Ag4CuIn2Ni in Pmm2, orthorhombic | DFT (r2SCAN) | calculated band-gap energy 0.00 eV
Zn2SnSe2Te in I4/mmm, on the lattice of Cd2SnSe2Te | DFT (LDA) | calculated band-gap energy 0.00 eV
Ge9C in Cm | DFT-PBEsol | D(E) averaged from about 0.2 eV below to about 0.2 eV above EF 0.068 states/eV per atom
2H-aluminum monophosphide, ε_[1-100] = +2%, uniaxial | DFT (r2SCAN) | energy difference ΔE with respect to the unstrained lattice 3.483 meV/atom | stress along the uniaxial loading direction (positive for tension) 2.726 GPa